GaAl (P-3m1), +3.6% biaxial strain in the (0001) plane, other dimensions held; PET-MAD-S 1.6 (machine-learned potential); E$_{strained}$ − E$_{unstrained}$ 17.53 meV/atom; mean in-plane stress (negative in compression) 4.266 GPa
BeBrCl (#55), [001] axis strained uniaxially by -1%; MACE-MPA-0+D3(BJ) (machine-learned potential); E$_{strained}$ − E$_{unstrained}$ 0.388 meV/atom; σ$_{uniaxial}$ (tensile > 0) -0.488 GPa
magnesium cadmium telluride (MgCdTe$_{2}$) (#115), uniaxially strained by +2.4% along [001], zero transverse strain; PBEsol; E$_{strained}$ − E$_{unstrained}$ 2.617 meV/atom; σ$_{uniaxial}$ (tensile > 0) 1.126 GPa
In$_{3}$P$_{2}$As (#156), biaxially strained by -0.75% in the (0001) plane; PET-OMat-S+D3(BJ) (machine-learned potential); E$_{strained}$ − E$_{unstrained}$ 1.262 meV/atom; mean in-plane stress (negative in compression) -0.993 GPa
hexagonal alpha-Al$_{2}$S$_{3}$, biaxially strained by +2% in the (0001) plane; PBE; E$_{strained}$ − E$_{unstrained}$ 2.916 meV/atom; mean in-plane stress (negative in compression) 1.018 GPa
cadmium zinc oxide (CdZn$_{2}$O$_{3}$) (#8), +3.6% (001) biaxial strain, out-of-plane dimension fixed; PBEsol; E$_{strained}$ − E$_{unstrained}$ 26.30 meV/atom; mean in-plane stress (negative in compression) 8.498 GPa
Al$_{4}$PAs$_{2}$Sb (#25), [001] axis strained uniaxially by +0.5%; MACE-MPA-0 (machine-learned potential); E$_{strained}$ − E$_{unstrained}$ 0.114 meV/atom; σ$_{uniaxial}$ (tensile > 0) 0.308 GPa
indium gallium oxide (InGa$_{3}$O$_{6}$) (#8), biaxially strained by +3% in the (001) plane; SevenNet-0 (machine-learned potential); E$_{strained}$ − E$_{unstrained}$ 17.05 meV/atom; mean in-plane stress (negative in compression) 7.454 GPa
GeBi2Te4 (R-3m), -2% biaxial strain in the (0001) plane; GFN1-xTB (tight binding); E$_{strained}$ − E$_{unstrained}$ 4.366 meV/atom; mean in-plane stress (negative in compression) -1.240 GPa
Mg3CuO4 (Pm-3m), -1% biaxial strain in the (001) plane; PET-OMat-S (machine-learned potential); E$_{strained}$ − E$_{unstrained}$ 1.672 meV/atom; mean in-plane stress (negative in compression) -2.893 GPa
HgZnSSe (#160), uniaxially strained by +2% along [11$\bar{2}$0], zero transverse strain; MACE-MPA-0 (machine-learned potential); E$_{strained}$ − E$_{unstrained}$ 2.484 meV/atom; σ$_{uniaxial}$ (tensile > 0) 1.549 GPa
low quartz (SiO$_{2}$), [11$\bar{2}$0] axis strained uniaxially by +2%; PBEsol; E$_{strained}$ − E$_{unstrained}$ 0.759 meV/atom; σ$_{uniaxial}$ (tensile > 0) 1.340 GPa
Ni-Au-Sn compound NiAuSn$_{8}$ (#21), biaxially strained by +1.2% in the (100) plane; SevenNet-l3i5 (machine-learned potential); E$_{strained}$ − E$_{unstrained}$ 1.014 meV/atom; mean in-plane stress (negative in compression) 0.541 GPa
Ba2TiRuO6 (P4/mmm), -3% biaxial strain in the (001) plane, other dimensions held; PET-OMat-S (machine-learned potential); E$_{strained}$ − E$_{unstrained}$ 30.69 meV/atom; mean in-plane stress (negative in compression) -13.42 GPa
HfZrSnS6, sheet, -1.2% biaxial strain in its plane; PBE; E$_{strained}$ − E$_{unstrained}$ 3.224 meV/atom; average in-plane stress (tensile positive) -1.065 N/m
GeSiO4 (C2221), +2% uniaxial strain along [001], other dimensions held; PET-OMat-S (machine-learned potential); E$_{strained}$ − E$_{unstrained}$ 0.754 meV/atom; σ$_{uniaxial}$ (tensile > 0) 0.825 GPa
W-Pt-Ni compound W$_{2}$PtNi (#47), +1.5% (001) biaxial strain, out-of-plane dimension fixed; PET-OMat-S (machine-learned potential); E$_{strained}$ − E$_{unstrained}$ 12.42 meV/atom; mean in-plane stress (negative in compression) 8.769 GPa
La-Y compound LaY (#187), biaxially strained by +2.4% in the (0001) plane; LDA (remark: doubtful); E$_{strained}$ − E$_{unstrained}$ 7.721 meV/atom
indium phosphide (InP), [110] axis strained uniaxially by -0.5%; r2SCAN+D3(BJ); E$_{strained}$ − E$_{unstrained}$ 0.203 meV/atom; σ$_{uniaxial}$ (tensile > 0) -0.473 GPa
FeOCl (#13), [100] axis strained uniaxially by -1.5%; HSE03 (remark: doubtful: it includes the strain energy of another functional's geometry); E$_{strained}$ − E$_{unstrained}$ -4.214 meV/atom
lead tin sulfide (PbSn$_{4}$S$_{5}$) (#139), +1.6% (001) biaxial strain, out-of-plane dimension fixed; MACE-MPA-0 (machine-learned potential); E$_{strained}$ − E$_{unstrained}$ 5.435 meV/atom; mean in-plane stress (negative in compression) 2.046 GPa
wolframite-type WNiO$_{4}$, biaxially strained by -3% in the (100) plane; PET-OMat-S (machine-learned potential); E$_{strained}$ − E$_{unstrained}$ 16.44 meV/atom; mean in-plane stress (negative in compression) -8.014 GPa
zinc indium gallium oxide (Zn$_{2}$InGaO$_{5}$) (#194), biaxially strained by +3% in the (0001) plane; SevenNet-l3i5 (machine-learned potential); E$_{strained}$ − E$_{unstrained}$ 14.71 meV/atom; mean in-plane stress (negative in compression) 6.043 GPa
Mn5O8 (C2/m), -2.4% uniaxial strain along [010]; PBEsol (remark: doubtful: this method may have relaxed the cell to another structure than the given one); E$_{strained}$ − E$_{unstrained}$ 5.095 meV/atom; σ$_{uniaxial}$ (tensile > 0) -6.654 GPa
Mg-Ag-In compound MgAg$_{2}$In (#225), [111] axis strained uniaxially by -3%; PBE+D3 (remark: doubtful); E$_{strained}$ − E$_{unstrained}$ 6.825 meV/atom
rhombohedral Ni$_{3}$S$_{2}$, uniaxially strained by -2.4% along [11$\bar{2}$0], zero transverse strain; PET-OMAD-S (machine-learned potential); E$_{strained}$ − E$_{unstrained}$ 5.720 meV/atom; σ$_{uniaxial}$ (tensile > 0) -6.176 GPa
In$_{2}$PAs (#115), [001] axis strained uniaxially by +0.75%; PBEsol; E$_{strained}$ − E$_{unstrained}$ 0.246 meV/atom; σ$_{uniaxial}$ (tensile > 0) 0.385 GPa
lanthanum yttrium copper antimonide (LaYCu$_{2}$Sb$_{4}$) (#99), +2.4% (110) biaxial strain, out-of-plane dimension fixed; PBEsol (remark: doubtful); E$_{strained}$ − E$_{unstrained}$ 14.07 meV/atom
lead titanium tin oxide (Pb$_{2}$TiSnO$_{6}$) (#225), uniaxially strained by +2% along [110], zero transverse strain; PBE; E$_{strained}$ − E$_{unstrained}$ 2.556 meV/atom; σ$_{uniaxial}$ (tensile > 0) 3.500 GPa
beta-Mg$_{2}$P$_{2}$O$_{7}$, biaxially strained by -0.8% in the (001) plane; PBEsol; E$_{strained}$ − E$_{unstrained}$ 0.965 meV/atom; mean in-plane stress (negative in compression) -1.520 GPa
Mg$_{2}$SiO$_{4}$ (#227), [001] axis strained uniaxially by +1%; PBEsol; E$_{strained}$ − E$_{unstrained}$ 0.713 meV/atom; σ$_{uniaxial}$ (tensile > 0) 2.630 GPa
Zn$_{3}$S$_{2}$Te (#156), +2% (0001) biaxial strain, out-of-plane dimension fixed; PET-OMAD-S (machine-learned potential); E$_{strained}$ − E$_{unstrained}$ 7.883 meV/atom; mean in-plane stress (negative in compression) 2.741 GPa